According to transition-state theory on rev-vdW-DF2//r2SCAN+rVV10, the reaction O-H* + TiI4 → O-TiI3* + HI on a-SiO2 with a surface OH coverage of 4.1 per nm² (1.45 nm² supercell, gas pressure 10 Pa) (remark: this method missed its lab check on sticking probabilities; a lower path may exist; one patch of a glass that a learned potential made; the slab has a lower form) has a log₁₀ of the net reaction rate per surface site (s⁻¹) at 150 °C, side reactions ignored of 1.5, a log₁₀ of the net reaction rate per surface site (s⁻¹) at 250 °C, side reactions ignored of 0.8, a log₁₀ of the net reaction rate per surface site (s⁻¹) at 350 °C, side reactions ignored of 0.3 and a log₁₀ of the net reaction rate per surface site (s⁻¹) at 450 °C, side reactions ignored of 0.0.
At the r2SCAN-D4//ωB97X-D3(BJ) level, the reactant complex of the gas-phase reaction CH3C(O)OH + SiH(NH2)3 → H2 + Si(NH2)3(OC(O)(CH3)) (singlet; second reactant: a molecular model of a hydride on nitride; surface modeled: silicon nitride) (remark: not checked against measurements) shows an enthalpy relative to the separated reactants at 298 K of -48.1 kJ mol⁻¹.
At the transition-state theory on rev-vdW-DF2//r2SCAN+rVV10 level, TiCl4 adsorbed on a full inhibitor layer of aniline (bound by aniline + OH* → C6H6N* + H2O; 2.7 per nm²), less one molecule per cell, on a-TiO2 with a surface OH coverage of 4.1 per nm² (1.46 nm² periodic slab model) (remark: not checked against measurements; one patch of a glass that a learned potential made; with estimated vibrations) shows an Ea(molecular desorption, 250 °C) in the Arrhenius rate law of 1.66 eV, a log10(k_des/s⁻¹) for molecular desorption at 150 °C of -2.9, a log10(k_des/s⁻¹) for molecular desorption at 250 °C of 0.9 and a log10(k_des/s⁻¹) for molecular desorption at 350 °C of 3.4.
According to r2SCAN-D4/SMD//B3LYP-D4, the acid hydrolysis of the Si–C bond in Si(OH)3-CH2SiH3 (a cluster model of SiC or SiCO) by H3O⁺ in aqueous solution (no further explicit waters, etchant at 1 mol/L, direct path with no adduct) (remark: this method missed its lab check; with so few waters the separated reactants lie too high, so the etchant seems too reactive) has an overall free-energy barrier ΔG‡ (25 °C, largest climb from the reactants or any earlier minimum) of 113.5 kJ mol⁻¹ and a log10 of the Eyring rate constant per bond (s⁻¹) at 25 °C and 1 M etchant of -7.1.
At the optB88-vdW//rev-vdW-DF2 level, the reaction Rh(C2H4)(Cp)* → Rh(Cp)* + C2H4* on Rh(111) (remark: this method puts whole depositions too far uphill) shows a reaction energy with each species adsorbed separately of -0.18 eV.
At the PBE0-D3(BJ) level, the gas-phase reaction NbCl4(SH) → NbCl4 + SH shows a Nb-L bond length in the reactant (L = leaving ligand, bound through S) of 2.367 Å, a total Mayer-Wiberg bond order to the leaving ligand of 1.12, a compliance-based force constant of the bond that breaks of 208 N/m, a net charge on the dissociating ligand in the undissociated reactant from Bader analysis of -0.34 e and an electronic dissociation energy to unrelaxed fragments of 292 kJ mol⁻¹.
At the r2SCAN+rVV10 level, MoO2Cl2 adsorbed on the clean AlN(10-10) surface (coverage 1.08 per nm², reacted: split into MoO2Cl (on Al and N) and Cl (on Al), 1 Mo-Cl bond opened) (remark: not checked against measurements; other products may be lower) shows a reactive adsorption energy E_ads vs. gas-phase adsorbate (more negative = stronger binding) of -4.87 eV.
According to DFT (r2SCAN), NiAl (space group Pm-3m) (in tension along [100], other stresses relaxed) (remark: not checked against measurements; approximate; only a few wavevectors were tested) has a true stress at the onset of the first instability (elastic) of 30.6 GPa and a tensile engineering strain at first instability of 38.0 %.
At the RPBE level, the bound vacancy–hydrogen pair in cobalt metal (space group P63/mmc) (FM order, CN(H–Co) = 5) shows an interstitial H–vacancy binding energy without zero-point correction (positive = attractive) of 0.20 eV and an E_bind(H_i–vacancy) incl. ZPE (attraction positive) of 0.22 eV.
At the DFT (r2SCAN) level, Al_Si at the Σ11 (113)[1-10] symmetric tilt grain boundary in CaF2-type NiSi2 (areal solute density 1/0.72 nm⁻²) (remark: not checked against measurements) shows a ΔE_seg for the lowest-energy segregation site, bulk NiSi2 substitutional reference (negative = attractive) of 0.13 eV.
At the r2SCAN+rVV10 level, tBuCOOH adsorbed on bare α-MoO3(010) (molecular adsorption, coverage 0.77 nm⁻²) shows a surface deformation energy of 0.06 eV, an E(adsorbate in adsorbed geometry) − E(relaxed free adsorbate) of 0.04 eV, an interaction energy between the deformed adsorbate and the deformed surface of -0.67 eV and an E_ads,nl (nonlocal dispersion part of the adsorption energy) of -0.30 eV.
According to r2SCAN+rVV10, a loss peak (mostly the O-H stretch of OH bonded to two Al; the lower in wavenumber of 2 such) in the infrared difference spectrum (after less before, reacting groups only, field normal to the surface, 20 cm-1 line width) of the step O-H* + MoCl5 → O-MoCl4* + HCl on hydroxyl-terminated α-Al2O3(0001) (15.3 μ-OH/nm²) (slab model with a cell area of 1.4 nm²) (remark: such values missed their lab check in r2SCAN+rVV10; the product may have lower forms) has a harmonic vibrational frequency of 3805 cm^-1.
According to DFT (r2SCAN), an O atom (bonded to 3 In and 1 Ga; 2.50 Å from the defect) at interstitial H (charge +1; as a hydroxyl; nearest metals Ga at 2.4 Å, Zn at 2.5 Å, In at 2.5 Å, Zn at 2.7 Å and In at 2.7 Å) in amorphous InGaZnO_x (In/Ga/Zn molar ratio 4/2/3) (remark: such values missed their lab check; a learned potential made the glass; the sign means little, as η is near 1) has a ¹⁷O NMR quadrupolar coupling parameter C_Q of -2.96 MHz and an asymmetry parameter η of the electric field gradient tensor of 0.95.
According to PBEsol + Landauer transport, P at a (10-11)[1-210] STGB in hcp Ru (substitutional at Ru site, 2.53 solute atoms/nm²) (remark: the same calculation in r2SCAN missed its lab check on pure metals' clean boundaries; may not be converged) has an added area-specific resistance vs. the undoped boundary of 0.257 fΩ m², a resistance–area product (RA) of 0.540 fΩ m², a mean electron reflectance of 46.6 % and a specific Landauer conductance (per unit area) of 0.8624 ×10¹⁵ S/m².
According to r2SCAN-D4//ωB97X-D3(BJ), the gas-phase dissociation SnH3(OSiMe3) → SnH2(OSiMe3) + H (remark: not checked against measurements) has a bond strength (BDE, 0 K) of 3.01 eV.
According to r2SCAN+rVV10, a T-phase (P42/nmc) HfO2 (001) film with 4 layers of metal ions and vacuum on both sides (Miller indices based on a 3.6 × 3.6 × 5.2 Å unit cell, relaxed in-plane lattice constants, areas taken before relaxation, unpassivated) (remark: this method missed its lab check; the film left that phase as it relaxed, and what it became depends on the search) has a deviation of the cation interplanar spacing d_1,2 from its bulk value (planes indexed from the surface, averaged over the two film surfaces) of -5.6 % and a deviation of the cation interplanar spacing d_2,3 from its bulk value (planes indexed from the surface, averaged over the two film surfaces) of 6.6 %.
At the scalar-relativistic r2SCAN level, an isolated neutral Cs–Lu atom pair (lowest electronic state found, unrestricted calculation) shows a difference between the numbers of majority- and minority-spin electrons at 1.1 Å of 0.00, a difference between the numbers of majority- and minority-spin electrons at 1.2 Å of 0.00, a difference between the numbers of majority- and minority-spin electrons at 1.3 Å of 2, a difference between the numbers of majority- and minority-spin electrons at 1.8 Å of 2, a difference between the numbers of majority- and minority-spin electrons at 2 Å of 2 and a difference between the numbers of majority- and minority-spin electrons at 2.2 Å of 2.
According to RPBE on r2SCAN+rVV10 geometries, one Ca atom on free-standing monolayer 1H-MoS2 with two neighbouring S vacancies in the upper face (remark: not checked against measurements) has an Eb(top→bottom) through the sheet, referenced to the landing site of 6.15 eV and an energy barrier for penetration through the sheet from below, measured from the landing site of 5.35 eV.
According to ωB97M-V//ωB97X-D3(BJ), the reaction AuCl(PF3)(g) → AuCl(g) + PF3(g) (remark: not checked against measurements) has a bond strength (BDE, 0 K) of 2.19 eV.
According to transition-state theory on optB88-vdW//r2SCAN+rVV10, the reaction O-H* + HfCp2Cl2 → O-Hf(C5H5)Cl2* + CpH (HfCp2Cl2 = dichlorobis(cyclopentadienyl)hafnium) on hydroxylated m-ZrO2(-111) surface (4.5 bridging OH/nm²) (1.33 nm² supercell, gas pressure 10 Pa) (remark: r2SCAN+rVV10 missed its lab check on sticking probabilities; a higher saddle may lie on the way; a lower path may exist; includes a rearrangement of the surface; other bonds change too; with estimated vibrations) has a log₁₀ of the net reaction rate per surface site (s⁻¹) at 150 °C, side reactions ignored of -0.8, a log₁₀ of the net reaction rate per surface site (s⁻¹) at 250 °C, side reactions ignored of 1.5, a log₁₀ of the net reaction rate per surface site (s⁻¹) at 350 °C, side reactions ignored of 1.4 and a log₁₀ of the net reaction rate per surface site (s⁻¹) at 450 °C, side reactions ignored of 1.0.
At the DFT (r2SCAN) level, an O atom (bonded to 3 In at 2.01 to 2.16 Å) in amorphous In-Ga oxide (In:Ga = 3:1) (defect-free, quenched sample 2) (remark: such values missed their lab check; a learned potential made the glass) shows a ¹⁷O NMR quadrupolar coupling parameter C_Q of 3.78 MHz and an asymmetry parameter η of the electric field gradient tensor of 0.45.
At the r2SCAN+rVV10 level, the reaction PH3(g) + H* → PH2* + H2(g) (exchange with a surface group; the two bonds swap partners) at a surface Si atom on Si(001)-(2×1):H at an in-plane strain of −3.0% (2.22 nm² simulation cell) shows a d_P-Si (new bond, final state) of 2.27 Å.
According to ωB97M-V/SMD//B3LYP-D4 with no outer waters, the reaction [SnF4(OH)2]²⁻ + HF ⇌ [SnF5(OH)]²⁻ + H2O in aqueous solution (remark: not checked against measurements, and ωB97M-V/SMD's mean absolute error on binding constants is 8.1 log units) has a logarithm of the equilibrium constant (log_10 K) at 25 °C of 8.8 and a standard Gibbs free energy of reaction at 25 °C of -50.0 kJ mol⁻¹.
According to transition-state theory on rev-vdW-DF2 on r2SCAN+rVV10 geometries, one Cl2 molecule on free-standing single-layer graphene with one N-substituted nanopore (six C atoms of one ring removed, 6 edge C → N) (remark: not checked against measurements; rough, by a factor of ten or more; no tunnelling) has a log10(rate/s⁻¹) for single-pore barrier crossing from the gas (p = 1 bar, T = 25 °C) of -10.3 and a log10(rate/s⁻¹) for single-pore barrier crossing from the gas (p = 1 bar, T = 400 °C) of -1.9.
According to B2GP-PLYP-D3(BJ)//ωB97X-D3(BJ), gaseous SnH3I (name: trihydridoiodotin) (remark: not checked against measurements; probably a little low, as the bonds to iodine come out too short) has a vertical detachment energy of the anion of 2.08 eV.
At the RPBE on r2SCAN+rVV10 geometries level, a shorted SrNbO3(001)/KNbO3(001)/SrNbO3(001) MFM stack (tetragonal P4mm ferroelectric, NbO2 electrode termination) (17 cation planes thick, ending in KO, cubic perovskite SrNbO3 strained to fit the film, abrupt single-domain model, polarity named as it started) (remark: the same calculation in HSE06 missed its lab check; the film lost most of its polarization as it relaxed; sensitive to the k-mesh; carriers spilled into the film in r2SCAN+rVV10, so barriers and fields reflect a pinned band edge, not the interface; rough, as the potential in the film isn't linear) shows an n-type SBH (polarization away from the interface) of -0.47 eV, a conduction-band offset from the electrode Fermi level (P toward the interface) of -0.47 eV, a Schottky barrier for holes ΦBp (P away from the contact) of 2.08 eV and a hole Schottky barrier height with polarization pointing toward the interface of 2.08 eV.
According to DFT (LDA), 4L MoSe2 (AbA/BcB/AbA/BcB) (site order bottom to top, uppercase = anion, E_ext = D/ε0 along +z (up), fixed ions, ΔV = V_vac(top) − V_vac(bottom), bare E_ext drop excluded) (remark: not checked against measurements) has a potential step at an applied field of -2 V/nm of -4589.6 mV, a potential step at an applied field of -1 V/nm of -2329.7 mV, a potential step at an applied field of -0.4 V/nm of -974.1 mV, a potential step at an applied field of 0 V/nm of -70.2 mV, a potential step at an applied field of 0.4 V/nm of 833.8 mV and a potential step at an applied field of 1 V/nm of 2189.4 mV.
According to r2SCAN+rVV10, Sr-site-substituted SrTiO3 in the perovskite structure (3 Ba per 4 f.u.) (lowest arrangement found, (001) film clamped to the lattice of SrRuO3, space group P4mm) (remark: not checked against measurements; for one orientation of the dopants) has a maximum atomic displacement of O relative to its ideal position of 0.05 Å.
At the HSE06 (relaxed in HSE06) level, two H trapped at one O vacancy in amorphous In–Ga–Zn–O with an In:Ga:Zn cation ratio of 1:3:6 (mean value over the sites) (remark: a learned potential made the glass; not checked against measurements) shows a lowest single-step barrier from two metal-bound H atoms to one metal-bound H and a hydroxyl in charge state 0 of 1.21 eV and a lowest Em for one H jump from metal to metal, charge 0 of 0.80 eV.
According to rev-vdW-DF2//r2SCAN+rVV10, the reaction MoCl5 → MoCl4* + Cl* at a full inhibitor layer of imidazole (bound by imidazole → C3H3N2* + ½ H2; 5.9 per nm²) on clean Mo(110) surface (1.54 nm² periodic slab model) (remark: not checked against measurements) has an energy of the transition state with respect to the separated reactants of -1.51 eV and a ΔEr for forming the adsorbed products from the non-interacting reactants of -2.77 eV.
According to r2SCAN on HSE06 geometries, a pair made of a vacant carbon site and substitutional nitrogen on the carbon site in 4H-carborundum (space group P63mc) (4H polytype, charge 0, spin 1/2, on the hexagonal site of C and the quasi-cubic site of C, about Cs symmetry, nucleus: C with 4 Si at 1.87 to 2.01 Å, 3.43 Å from the atom with the most spin, mean of 2 alike) has a Voronoi spin population of the atom of 0.048 electrons.
According to r2SCAN+rVV10, the etch step (*Ge)(*GeH)2GeH + H2O(g) → (*Ge)(*GeH)2Ge(OH) + H2(g) (H2O replacing H) on Ge(110) with a single hydrogen atom chemisorbed on each first-layer germanium atom (lateral cell size: 1.36 nm²) has a Ge-O distance at the transition state (a bond that the reaction forms) of 2.05 Å, a H-H distance at the transition state (a bond that the reaction forms) of 1.08 Å, a scissile O–H bond length in the transition structure of 1.17 Å, a scissile Ge–H bond length in the transition structure of 1.93 Å and a TS imaginary frequency (lower bound) of 1301 cm^-1.